Computed values

compound, space group, case, method, remark, result
rutile TiO2, P42/mnm, "gallium-for-titanium substitution (GaTi), charge 0, spin 1/2, about C1 symmetry, nucleus: O with 3 Ti at 1.92 to 2.04 Å, 2.74 Å from the atom with the most spin, mean of 2 alike", PBEsol on HSE06 geometries, -, "¹⁷O A_iso -2.36 MHz; oxygen-17 anisotropic hyperfine constant b, defined by A∥ = a + 2b -5.49 MHz; ¹⁷O nuclear quadrupole coupling e²Qq/h 1.13 MHz; Voronoi spin population of the atom 0.034 electrons"
gaseous IrCp(CO)2⁺, -, "doublet, cation of: dicarbonyl(cyclopentadienyl)iridium", ωB97X-D3(BJ), -, Ir Hirshfeld charge 0.22 e; Hirshfeld (stockholder) charge of coordinated cyclopentadienyl 0.47 e; q_Hirshfeld per CO ligand 0.15 e; Hirshfeld spin on Ir 0.54; Hirshfeld spin population of the cyclopentadienyl (Cp) group 0.28; Hirshfeld spin per CO 0.09
amorphous Al2O3 with a surface OH density of 7.2 nm⁻², -, "surface Al atom (bonded to 5 O, and to Cl of the adsorbate; 2.0 Å below the adsorbate-free surface's top heavy atom) beside intact adsorbed HfCl4, θ = 0.90 nm⁻²", HSE06 ΔSCF on r2SCAN+rVV10 geometries, "its lab check passed, but had no case like this; one small patch, and a learned potential made the glass; the surface is metastable, as it has a lower form; its calibration, in a metal, may not carry over; a bond of the surface opens", Al 2p3/2 XPS binding energy referred to the vacuum level of the surface before adsorption and calibrated to a single measured peak 79.75 eV
(101) surface of α-cristobalite SiO2 with 4.9 Q³ silanols/nm², -, "band of the antisymmetric deformation of CH3 bonded to N (8 modes per cell) at the reacting site before the step O-Hf(C5H5)(NMe2)2* → O-HfH(C5H5)(NMe2)* + MeN=CH2 (earlier: HfCp(NMe2)3 binds at O-H and loses NMe2 as HNMe2), cell covering 1.6 square nanometres", rev-vdW-DF2, not checked against measurements, absolute IR intensity A per cell (E-field perpendicular to the surface) 16 km/mol
"a-InGaZnO4 (low density, 4.75 g/cc)", -, "O vacancy holding one H (charge 0; as H on metal; the missing O was bonded to 1 In, 1 Ga and 1 Zn; nearest metals In at 1.7 Å, Zn at 2.2 Å, Zn at 3.2 Å, In at 3.4 Å and Ga at 3.4 Å)", HSE06, not checked against measurements; a learned potential made the glass, energy above the average of the two neighbouring charge states (positive values indicate a form that is never stable) 0.06 eV
amorphous Si3N4 with 4.3 NH2 and 4.3 NH per nm², -, "etch step (*N)3SiF + HF(g) + NH3(g) → (*N)2SiF2 + *NH + NH3(g) (HF breaking the Si-N back bond, with NH3 as the proton's relay), at the Si that starts bonded to F at 1.60, N at 1.73, N at 1.76 and N at 1.78 Å, whose 1.73 Å bond breaks, 1.16 nm² cell", r2SCAN+rVV10, "its edge-sharing tetrahedra may be unusually reactive; one patch of a glass that a learned potential made; one site of one small amorphous model; other bonds change too; the surface is metastable, as it has a lower form", ZPE correction to the reaction energy (separated reactants → separated products) 0.13 eV
Heusler LuPd2In, -, r2SCAN-relaxed structure, r2SCAN with spin–orbit coupling + Boltzmann transport with a constant mean free path, the same calculation in r2SCAN missed its lab check; the mean Hall coefficient's sign depends on the scattering that is assumed, weak-field ordinary Hall coefficient at 295 K 0.857 ×10⁻¹⁰ m³/C
gas-phase dissociative ionization e⁻ + MoO2MeCl → MoO2Cl⁺ + CH3 + 2 e⁻, -, -, PBE0-D3(BJ)//ωB97X-D3(BJ), not checked against measurements, thermochemical threshold Eth(0 K) 12.30 eV